Q: What does rev-vdW-DF2 give for Cu(hfac)(cod) adsorbed on Al-terminated θ-CuAl2(001) precovered with 1.6 hfac per nm² (1.83 nm² cell, cod: 1,5-cyclooctadiene, hfac: hexafluoroacetylacetonate) (remark: the surface itself rearranges; the layer rearranges into a higher form than its reference, and a lower one may exist; an adsorbed state may be short-lived; it may split as it lands)?
A: The sum of net atomic Bader charges over the adsorbate is -2.35 e, the Δφ on adsorption is -0.50 eV and the top harmonic vibrational frequency of the adsorbed species is 3108 cm⁻¹.

Q: What does rev-vdW-DF2 give for B-precovered Mo(321) (16.2 B per nm²) with adsorbed MoOCl₄ (simulation cell of 1.11 nm² in the surface plane) (remark: it may split as it lands; the search may have missed a lower arrangement of the layer)?
A: The sum of net atomic Bader charges over the adsorbate is -1.57 e, the Δφ on adsorption is 0.77 eV and the top harmonic vibrational frequency of the adsorbed species is 750 cm⁻¹.